Relaxed structures from a DFT study of TaF5 adsorbed on bare monoclinic HfO2(-111)

They can include metastable forms and reference structures, such as a clean host or a free molecule. Learned potentials proposed many of the starting structures, and made any amorphous part.

A slab (F5Hf36O72Ta), relaxed in r2SCAN+rVV10 with the first 36 atoms held:
114
Lattice="11.8704 0 0 -4.9449 11.0328 0 0 0 30" pbc="T T F"
O 7.925 3.174 5
O 2.319 6.852 5
O -3.286 10.529 5
O 10.59 0.415 5.448
O 4.985 4.093 5.448
O -0.62 7.771 5.448
O 4.385 0.5 5.553
O -1.22 4.177 5.553
O 5.045 7.855 5.553
O 8.164 0.628 5.949
Hf 9.442 2.306 5.904
O 2.559 4.306 5.949
Hf 3.837 5.984 5.904
O -3.046 7.983 5.949
Hf -1.768 9.662 5.904
O 1.771 1.988 6.135
O 8.036 5.665 6.135
O 2.431 9.343 6.135
Hf 3.791 2.556 6.16
Hf -1.815 6.234 6.16
Hf 4.451 9.911 6.16
Hf 6.25 0.095 6.445
Hf 0.579 0.316 6.425
Hf 0.645 3.773 6.445
Hf 6.844 3.994 6.425
Hf 6.91 7.45 6.445
Hf 1.239 7.671 6.425
O 5.826 2.099 6.943
O 0.221 5.776 6.943
O 6.486 9.454 6.943
O -0.571 2.208 7.154
O 5.695 5.886 7.154
O 0.089 9.564 7.154
O 8.513 3.061 7.492
O 2.908 6.738 7.492
O -2.697 10.416 7.492
O 3.737 2.905 8.133
O -1.866 6.573 8.129
O 4.4 10.243 8.129
O 6.636 0.183 8.494
O 1.039 3.86 8.501
O 7.298 7.537 8.502
O 0.228 0.263 8.734
O 6.493 3.95 8.739
O 0.882 7.617 8.732
Hf -0.117 5.697 9.03
Hf 6.152 9.381 9.033
Hf 5.473 2.038 9.051
O 4.209 0.431 9.179
O -1.388 4.106 9.184
O 4.873 7.788 9.201
Hf -0.275 2.244 9.276
Hf 5.965 5.93 9.306
Hf 0.378 9.605 9.267
Hf 8.546 3.516 9.472
Hf 2.93 7.221 9.489
Hf -2.67 10.898 9.503
O 9.651 1.667 9.565
O 4.035 5.36 9.593
O -1.562 9.028 9.578
Hf 8.372 0.077 9.73
Hf -2.827 7.452 9.73
Hf 2.788 3.742 9.769
O 1.763 1.835 10.044
O 8.043 5.508 10.03
O 2.415 9.198 10.025
O 7.235 1.916 10.258
O 1.62 5.603 10.278
O -3.989 9.273 10.282
O -1.098 6.551 10.643
O 5.181 10.236 10.647
O 4.501 2.868 10.662
O -0.255 2.726 11.284
O 6.031 6.418 11.326
O 0.401 10.119 11.269
O 8.863 3.579 11.593
O 3.227 7.294 11.622
O -2.389 10.917 11.62
O 8.027 0.015 11.809
O -3.185 7.347 11.821
O 2.41 3.669 11.857
Hf 7.76 5.383 12.176
Hf 1.425 1.776 12.347
Hf 7.599 2.002 12.31
Hf 1.981 5.688 12.309
Hf 2.044 9.168 12.325
Hf -3.609 9.347 12.337
O 6.498 3.802 12.408
O 0.215 0.095 12.621
Hf -1.147 6.908 12.614
O 0.864 7.481 12.569
Hf 5.128 10.6 12.612
Hf 4.469 3.25 12.714
O 5.721 1.483 12.861
Hf -1.17 3.462 12.886
O 0.089 5.161 12.873
Hf 4.956 7.218 12.888
O 6.367 8.781 12.901
Hf -0.533 10.854 12.873
O 3.86 5.32 13.091
O 9.482 1.6 13.193
O -1.741 8.946 13.21
O 3.271 1.661 13.324
O -2.353 5.356 13.296
O 3.915 9.083 13.274
O 0.335 2.58 13.774
O 6.624 6.063 13.824
O 0.972 9.951 13.763
F 5.166 3.794 14.715
F 4.722 6.957 15.005
Ta 6.062 5.449 15.542
F 7.449 4.231 15.807
F 6.985 6.692 16.561
F 4.767 5.156 16.858

A slab (F5Hf36O72Ta), relaxed in r2SCAN+rVV10 with the first 36 atoms held:
114
Lattice="11.8704 0 0 -4.9449 11.0328 0 0 0 30" pbc="T T F"
O 7.925 3.174 5
O 2.319 6.852 5
O -3.286 10.529 5
O 10.59 0.415 5.448
O 4.985 4.093 5.448
O -0.62 7.771 5.448
O 4.385 0.5 5.553
O -1.22 4.177 5.553
O 5.045 7.855 5.553
O 8.164 0.628 5.949
Hf 9.442 2.306 5.904
O 2.559 4.306 5.949
Hf 3.837 5.984 5.904
O -3.046 7.983 5.949
Hf -1.768 9.662 5.904
O 1.771 1.988 6.135
O 8.036 5.665 6.135
O 2.431 9.343 6.135
Hf 3.791 2.556 6.16
Hf -1.815 6.234 6.16
Hf 4.451 9.911 6.16
Hf 6.25 0.095 6.445
Hf 0.579 0.316 6.425
Hf 0.645 3.773 6.445
Hf 6.844 3.994 6.425
Hf 6.91 7.45 6.445
Hf 1.239 7.671 6.425
O 5.826 2.099 6.943
O 0.221 5.776 6.943
O 6.486 9.454 6.943
O -0.571 2.208 7.154
O 5.695 5.886 7.154
O 0.089 9.564 7.154
O 8.513 3.061 7.492
O 2.908 6.738 7.492
O -2.697 10.416 7.492
O 3.732 2.872 8.133
O -1.878 6.587 8.14
O 4.394 10.245 8.116
O 6.623 0.178 8.495
O 1.035 3.846 8.504
O 7.304 7.516 8.499
O 0.229 0.261 8.732
O 6.505 3.954 8.734
O 0.893 7.628 8.733
Hf 5.48 2.021 9.03
Hf -0.136 5.715 9.04
Hf 6.171 9.368 9.041
O -1.388 4.111 9.188
O 4.884 7.78 9.212
O 4.215 0.428 9.277
Hf -0.278 2.232 9.269
Hf 5.988 5.922 9.276
Hf 0.372 9.605 9.302
Hf 8.544 3.556 9.492
O 4.029 5.343 9.545
Hf 2.939 7.194 9.463
Hf -2.692 10.841 9.524
O 9.642 1.683 9.553
O -1.553 9.026 9.572
Hf 8.383 0.1 9.699
Hf 2.762 3.755 9.738
Hf -2.832 7.456 9.8
O 2.447 9.183 10.029
O 1.784 1.799 10.075
O 8.036 5.54 10.097
O 7.216 1.919 10.262
O 1.618 5.613 10.276
O -3.981 9.262 10.264
O 4.541 2.925 10.638
O -1.08 6.568 10.648
O 5.139 10.253 10.592
O -0.265 2.707 11.264
O 5.962 6.322 11.296
O 0.443 10.027 11.335
O 8.819 3.532 11.581
O 3.196 7.252 11.598
O -2.351 10.823 11.743
O 2.424 3.699 11.809
O 3.08 11.029 11.806
O -3.113 7.407 11.95
Hf 2.173 9.072 12.196
Hf 1.387 1.779 12.331
Hf 7.622 2.004 12.308
Hf 2.005 5.674 12.338
Hf 7.66 5.455 12.356
O 0.158 0.135 12.462
Hf 4.471 3.284 12.595
O 6.274 8.814 12.629
Hf -3.66 9.36 12.574
Hf 5.108 10.582 12.557
O 6.508 3.785 12.687
O 0.103 5.082 12.725
Hf -1.137 6.752 12.678
O 5.71 1.473 12.815
O 0.94 7.478 12.812
Hf -1.212 3.417 12.863
Hf 5.071 7.151 12.877
Hf -0.57 10.986 12.861
O 9.466 1.591 13.204
O 3.279 1.763 13.238
O 3.872 5.279 13.207
O 9.506 5.23 13.301
O -1.271 8.803 13.317
O 3.921 9.036 13.295
O 0.323 2.575 13.761
O 6.604 6.331 13.771
O 1.156 9.925 13.827
F -3.578 9.591 14.47
F -0.72 6.895 14.83
Ta 0.051 8.738 14.837
F -0.875 10.651 14.888
F 1.627 7.861 15.389
F -0.42 8.972 16.612
